Computed values

LaMgSi in Pnma / r²SCAN / net spin moment: 0.00 μ_B/atom
SiC in R3m / r²SCAN+rVV10 / net spin moment: 0.00 μ_B/atom
Zr9Ga2C6 in P-31m / r²SCAN / net spin moment: 0.00 μ_B/atom
Na2Sn(OH)6 in R-3 / r²SCAN / net spin moment: 0.00 μ_B/atom
RbCdAs in P4/nmm / r²SCAN+rVV10 / net spin moment: 0.00 μ_B/atom
Fe5(BO3)4 in P-1 / r²SCAN+U / net spin moment: 0.00 μ_B/atom
LiZn2GaO4 in Pmn2_1 / r²SCAN / net spin moment: 0.00 μ_B/atom
Hf3ZrAsN4Te in P-3m1 / r²SCAN / net spin moment: 0.00 μ_B/atom
LaNi5 in P6/mmm / LDA / net spin moment: 0.05 μ_B/atom
YGe3 in P-62m / r²SCAN / net spin moment: 0.00 μ_B/atom
NaPdP2 in C2/c / r²SCAN / net spin moment: 0.00 μ_B/atom
Hf(CN2)Cl2 in Cmmm / r²SCAN / net spin moment: 0.00 μ_B/atom
La2Ce4O11 in C2/m / r²SCAN / net spin moment: 0.00 μ_B/atom
Cs2MgBr4 in Pnma / r²SCAN+rVV10 / net spin moment: 0.00 μ_B/atom
Ti5V7Ge8C8 in P-3m1 / r²SCAN / net spin moment: 0.00 μ_B/atom
Li3ScO3 in P1 / r²SCAN+rVV10 / net spin moment: 0.00 μ_B/atom
Dy2Ni2Sn in Immm / r²SCAN (remark: 4f moments left out) / net spin moment: 0.00 μ_B/atom
Bi2O3 in P-4 / r²SCAN+D4 / net spin moment: 0.00 μ_B/atom
Sc3Ir2Au2 in I4/mmm / r²SCAN (remark: the magnetic order is undecided) / net spin moment: 0.04 μ_B/atom
WP2 in C2/m / r²SCANh / net spin moment: 0.00 μ_B/atom
RbB4CN3 in Pmma / r²SCAN / net spin moment: 0.00 μ_B/atom
LiHf6Zr10O29N in P1 / r²SCAN / net spin moment: 0.00 μ_B/atom
CuSc3O6 in Ibca / r²SCAN / net spin moment: 0.00 μ_B/atom
antiperovskite Ni3InN / r²SCAN / net spin moment: 0.00 μ_B/atom